Computed values

AlMe3 adsorbed on hydroxylated hexagonal La2O3(0001), with 10.0 OH per nm², coverage 0.83 per nm², intact by ωB97M-V//r2SCAN+rVV10 (remark: not checked against measurements; one of several forms of this termination; the surface is metastable, as it has a lower form; a bond of the surface opens) => adsorption energy referenced to half a gas-phase Al2Me6 dimer -1.90 eV
low quartz (silicon dioxide), germanium–phosphorus defect pair (Ge_Si–P_Si), q = 0, S = 1/2, approximately C1 symmetry by DD-PBE0 on HSE06 geometries (remark: this charge is never the stable one) => integrated spin density summed over all Ge sites 0.51 electrons, integrated spin density summed over all O sites 0.47 electrons, integrated spin density summed over all P sites 0.01 electrons, integrated spin density summed over all Si sites 0.01 electrons
glassy In2O3, In atom (bonded to 5 O; 3.21 Å from the defect) at interstitial H (charge -1; as a hydroxyl; nearest metals In at 2.6 Å, In at 2.7 Å, In at 3.0 Å, In at 3.2 Å and In at 3.2 Å) by DFT-r2SCAN (remark: such values missed their lab check, which had only other elements; a learned potential made the glass; it may ionize in a larger cell; metals trap two of the electrons, and in HSE06 such forms are almost never as stable as charge +1; includes a lasting rearrangement of the glass) => nuclear quadrupole interaction constant C_Q(¹¹⁵In) 198 MHz, EFG asymmetry parameter η 0.19
Si(111) surface with each topmost Si atom bonded to one H atom, etch step (*Si)3Si(OH) + H2O(g) → (*Si)2Si(OH)2 + *SiH (H2O breaking the Si-Si back bond), periodic slab with a lateral area of 1.15 nm² by r2SCAN+rVV10 => out-of-plane dipole change per cell at the transition state (relative to the surface before reaction, positive outwards) 0.16 e Å, Hirshfeld charge of the reacting O in the TS -0.15 e, Hirshfeld charge of the reacting H in the TS 0.06 e, outward dipole moment of the cell with the products adsorbed, relative to the unreacted surface 0.03 e Å
Si–Ge bond cleavage in SiH2F-GeH3 (a cluster model of SiGe) by HF in aqueous solution, microsolvated by 3 extra waters, 1 mol/L etchant, associative route by DLPNO-CCSD(T)/CBS//B3LYP-D4 plus ωB97M-V/SMD solvation (remark: this method missed its lab check; ωB97M-V's barriers for Ge and SiGe are far above those from measured etch rates) => ΔG‡(25 °C, largest rise from reactants or any earlier minimum) 78.1 kJ/mol, log10 of the pseudo-first-order Eyring rate constant per bond in s⁻¹ at 25 °C and 1 mol/L etchant -0.9
hydroxylated m-ZrO2(-111) with 4.5 bridging OH/nm², bis(ethylcyclopentadienyl)ruthenium adsorbed on a full inhibitor layer of acetic acid (bound by AcOH + OH* → C2H3O2* + H2O; 4.5 per nm²), less one molecule per cell,, lateral cell area: 1.33 nm² by optB88-vdW//r2SCAN+rVV10 (remark: not checked against measurements) => energy change on adsorption of the intact molecule (negative if bound) -1.30 eV
Hf0.5Zr0.5O2 in the tetragonal P42/nmc structure with Pb replacing 6.25% of the cations, charge-balanced by vacancies on 3.12% of the O sites, zero pressure, one Hf15Zr15Pb2O62 SQS by DFT-HSE06 (remark: the same calculation in r2SCAN+rVV10 missed its lab check; the tetragonal cell is distorted, and is tetragonal only on average) => εr^S (static, mean) 29.2, smallest principal static relative permittivity, strain-clamped 25.6, middle principal static relative permittivity at fixed strain 28.8, largest eigenvalue of the static dielectric tensor at fixed strain 33.4
Al(Me-amd)(CH3)2 adsorbed on Rh(111), Me-amd: N,N'-dimethylacetamidinate by r2SCAN+rVV10//rev-vdW-DF2 (remark: the same calculation in rev-vdW-DF2 missed its lab check on binding energies; some starts fell apart, so it may be short-lived; the slab's lower magnetic state isn't used) => ΔG of adsorption at 200 °C and a pressure of 10 Pa, harmonic adsorbate model -1.31 eV, ΔG of adsorption at 300 °C and a pressure of 10 Pa, harmonic adsorbate model -0.96 eV, ΔG of adsorption at 400 °C and a pressure of 10 Pa, harmonic adsorbate model -0.61 eV